First-principles data

* Be$_2$SnSiAs$_4$ (I$\bar{4}$, tetragonal), Ga$_\text{Be}$ defect (site 2 of 2), 1 out of 10: OFR2 (remark: doubtful: it includes the strain energy of another functional's geometry) ΔE$_{sub}$ 0.9 eV
* Ca$_2$MgAsSb (Cmc2$_1$, orthorhombic), (1 0 0) face, slab thickness = 8.8 Å: r2SCAN meta-GGA ionization potential 3.9 eV
* MnGa (R$\bar{3}$m, rhombohedral): r2SCAN meta-GGA density of states within about 0.4 eV of the Fermi energy 0.584 states/eV per atom, spin polarization near the Fermi level -36.30 %, max. atomic spin moment m$_s$ 3.365 μ_B
* monoclinic barium iridium trioxide (C2/m, monoclinic), Cl$_\text{O}$ defect (site 1 of 6), 1 out of 18: DFT (PBEsol) a 9.865 Å, length of lattice vector b 5.778 Å, c 15.52 Å, average of the 2 shortest interatomic distances from the doping site 2.426 Å, ΔV$_{atom}$/V$_{atom}$ 3.260 %
* InGa$_3$Al$_2$Sb$_6$ (P2, monoclinic), B$_\text{Ga}$ defect (6-fold site), 1 out of 12: PET-MAD-S 1.6 (machine-learned potential) ΔE$_{sub}$ 1.9 eV
* CaLa$_2$Pt$_2$PdSn$_3$ (Amm2, orthorhombic), (1 1 0) face, slab thickness = 7.9 Å: vdW-DF2 vacuum work function 3.4 eV
* Sc$_8$C$_3$Se$_4$O (R$\bar{3}$m, rhombohedral): r2SCAN meta-GGA a 6.980 Å, c 18.24 Å
* NiSi$_2$ (nickel disilicide) (I4/mmm, tetragonal), Au$_\text{Ni}$ defect, 25% Au doping, -0.75% biaxial strain in the (001) plane: DFT (PBEsol) a 3.783 Å, c 5.878 Å, average of the 8 shortest interatomic distances from the doping site 2.522 Å, ΔV$_{atom}$/V$_{atom}$ 7.936 %
* Ba$_4$Hf$_3$O$_{10}$ (I4/mmm, tetragonal), Pb$_\text{Ba}$ defect (9-fold site), 1 out of 8: HSE06 hybrid DFT ΔE$_{sub}$ 4.0 eV
* Mg$_2$CdZn$_2$O$_5$ (I$\bar{4}$m2, tetragonal), Li$_\text{Cd}$ defect, 1 out of 5: r2SCAN-L (remark: doubtful: it includes the strain energy of another functional's geometry) ΔE$_{sub}$ 0.2 eV
* monoclinic InVO4 (C2/m), Au substituting for In (site 1 of 2), 1 in 4: r2SCAN meta-GGA total magnetization of the cell 2 μ_B, max. atomic spin moment m$_s$ 0.908 μ_B
* Cd$_3$S$_2$Te (P3m1, trigonal), (11$\bar{2}$0) face, slab thickness = 4.3 Å: r2SCAN meta-GGA ionization potential 6.0 eV